{"formula": "Y-doped, O-deficient Pca2_1 HfO2 with Y on 6.25% of cation sites and O vacancies on 1.56% (charge-compensating) plus 1.56% (uncompensated) of the O sites", "case": "stress-free, one quasi-random Hf30Y2O62 cell, uniform polarization reversal with the polar and spacer layers swapping roles", "xc": "r2SCAN meta-GGA", "remark": "not checked against measurements", "polarisation switching barrier [meV per formula unit]": 65.2, "E_reversed − E_initial (dopants fixed in place) [meV per formula unit]": 9.3, "half of the polarisation reversal 2P_s along the c-axis [μC/cm2]": 50.9}
{"formula": "wurtzite GaN co-doped with Zn (8.33% of cation sites) and Ta (4.17% of cation sites)", "case": "stress-free, one quasi-random Ga42Zn4Ta2N48 cell, lowest unconstrained path found for polarization reversal in 48 formula units", "xc": "DFT (PBEsol)", "remark": "not checked against measurements", "polarisation switching barrier [meV per formula unit]": 107.2}
{"formula": "Hf0.5Zr0.5O2:Ce (Pca2₁, Ce on 6.25% of cation sites)", "case": "(111) film at -3% biaxial strain, one quasi-random Hf15Zr15Ce2O64 cell, uniform polarization reversal through the tetragonal structure", "xc": "r2SCAN meta-GGA", "remark": "not checked against measurements", "polarisation switching barrier [meV per formula unit]": 34.3, "E_reversed − E_initial (dopants fixed in place) [meV per formula unit]": 12.7, "half of the polarisation reversal 2P_s along the c-axis [μC/cm2]": 54.8}
{"formula": "polar orthorhombic (Pca21) ZrO2 with Sc on 6.25% of the cation sites and compensating vacancies on 1.56% of the O sites", "case": "(111) film at +1% biaxial strain, one quasi-random Zr30Sc2O63 cell, uniform polarization reversal with the polar and spacer layers swapping roles", "xc": "DFT (PBEsol)", "remark": "not checked against measurements", "polarisation switching barrier [meV per formula unit]": 28.9, "E_reversed − E_initial (dopants fixed in place) [meV per formula unit]": 10.0, "half of the polarisation reversal 2P_s along the c-axis [μC/cm2]": 47.3}
{"formula": "Sc-doped wurtzite GaN with Sc on 25% of cation sites, filling adjacent (0001) planes one after another", "case": "stress-free, Ga36Sc12N48 cell, uniform polarization reversal through the layered hexagonal structure", "xc": "DFT-LDA", "remark": "not checked against measurements", "polarisation switching barrier [meV per formula unit]": 299.2, "E_reversed − E_initial (dopants fixed in place) [meV per formula unit]": 0.0}
{"formula": "polar orthorhombic (Pca21) ZrO2 with Ba on 3.12% of the cation sites and compensating vacancies on 1.56% of the O sites", "case": "(001) film at +2% biaxial strain, one quasi-random Zr31BaO63 cell, lowest unconstrained path found for polarization reversal in 32 formula units", "xc": "HSE06 on r²SCAN+rVV10 geometries", "remark": "not checked against measurements; the path passes a structure below both polar states; its saddle is one of uniform reversal", "polarisation switching barrier [meV per formula unit]": 12.4}
{"formula": "HfO2:C (Pca2₁, C on 3.12% of cation sites)", "case": "stress-free, one quasi-random Hf31CO64 cell, uniform polarization reversal through the tetragonal structure", "xc": "r2SCAN meta-GGA", "remark": "not checked against measurements; the tetragonal structure is distorted", "polarisation switching barrier [meV per formula unit]": 104.1, "E_reversed − E_initial (dopants fixed in place) [meV per formula unit]": 0.0, "half of the polarisation reversal 2P_s along the c-axis [μC/cm2]": 50.1}
{"formula": "wurtzite AlN co-doped with Zn (8.33% of cation sites) and Si (8.33% of cation sites)", "case": "(0001) film at 0% biaxial strain, one quasi-random Al40Zn4Si4N48 cell, lowest unconstrained path found for polarization reversal in 48 formula units", "xc": "DFT-LDA", "remark": "not checked against measurements", "polarisation switching barrier [meV per formula unit]": 91.2}